Computed values

When Pb at the In position (site 2 of 3) in AlGa₄In₃N₈ in R3m (1 in every 9 substituted) is calculated with r2SCAN meta-GGA, the ΔE_sub is 2.5 eV. We ran r2SCAN meta-GGA on Ca substituting for Cu (site 1 of 5) in Cu2WO4 in P-1 (1 in 8) and found that its ΔE_sub is -4.2 eV.